An ordered monolayer of the aminosilane C16H37NSi (O-H* + R-SiMe2(NMe2) → O-SiMe2R* + HNMe2, R = dodecyl) on Si(111), with one OH on each top Si atom was studied in rev-vdW-DF2 (remark: this kind of calculation missed its lab check; at one density or more, includes a rearrangement of the surface), where its packing density with the lowest energy per molecule among 2.23, 2.61 and 3.13 equals 2.61 molecules/nm². An ordered monolayer of the phosphonic acid C18H39O3P (R-PO(OH)2 → RPO3H* + H*, R = octadecyl, H* on a surface anion) on clean hexagonal La$_2$O$_3$(0001) was studied in BEEF-vdW on rev-vdW-DF2 geometries (remark: this kind of calculation missed its lab check; at one density or more, protons moved, so the layer isn't quite the equation's product; at one density or more, includes a rearrangement of the surface), where its packing density with the lowest energy per molecule among 2.99, 3.74 and 4.99 equals 2.99 molecules/nm². Within rev-vdW-DF2, an ordered monolayer of the thiol C11H22S (R-SH → RS* + ½ H2, R = undec-10-enyl) on pristine Co(0001) (remark: this kind of calculation missed its lab check) is found to have a packing density with the lowest energy per molecule among 3.81, 4.76 and 5.44 of 3.81 molecules/nm². An ordered monolayer of the alcohol C12H26O (R-OH → RO* + H*, R = dodecyl, H* on a surface anion) on clean rutile GeO$_2$(110) was studied in rev-vdW-DF2 (remark: this kind of calculation missed its lab check; sensitive to the slab's thickness; at one density or more, protons moved, so the layer isn't quite the equation's product), where its packing density with the lowest energy per molecule among 2.8, 3.74 and 4.2 equals 2.80 molecules/nm².